Calculated properties

Mn2MoAl (P4/mmm) was studied in r2SCAN, where its magnetisation equals 1.07 T and its spin polarisation at Fermi level equals 42 %.
Within r2SCAN+rVV10, KPuS2 (R-3m) is found to have a magnetisation of 0.54 T.
Within r2SCAN+U, LiHgPu2O8 (Cmmm) is found to have a magnetisation of 0.21 T.
TlCeGeS4 (P-1) was studied in r2SCAN+rVV10, where its magnetisation equals 0.065 T.
Within r2SCAN, Ti2NbPt3 (Imma) is found to have a magnetisation of 0.13 T and a spin polarisation at Fermi level of 7 %.
Within r2SCAN, CoCu (R-3m) is found to have a magnetisation of 0.95 T and a spin polarisation at Fermi level of -49 %.
Within r2SCAN, KNa2NpF6 (R3) is found to have a magnetisation of 0.29 T.
KAgPuBr6 (P-31c) was studied in r2SCAN+U, where its magnetisation equals 0.14 T.
Within r2SCAN, Co3Ni2Ir2 (C2/m) is found to have a magnetisation of 1.28 T and a spin polarisation at Fermi level of -60 %.
TiPdSb (Pnma) was studied in r2SCAN, where its magnetisation equals 0.21 T and its spin polarisation at Fermi level equals 88 %.
Ba3MnPuS6 (R-3c) was studied in r2SCAN+rVV10, where its magnetisation equals 0.37 T and its spin polarisation at Fermi level equals 100 %.
Sr6ScRu2O12 (C2/m) was studied in r2SCAN, where its magnetisation equals 0.20 T and its spin polarisation at Fermi level equals -100 %.
C30H26CuN4O4 (P-1) was studied in r2SCAN+rVV10, where its magnetisation equals 0.019 T.
Within r2SCAN, La4CuZn (P4/mmm) is found to have a magnetisation of 0.13 T and a spin polarisation at Fermi level of 1 %.
Rb3K4O4 (Amm2) was studied in r2SCAN, where its magnetisation equals 0.046 T and its spin polarisation at Fermi level equals -100 %.
C12H11Br2CuN3 (P21) was studied in r2SCAN+rVV10, where its magnetisation equals 0.037 T.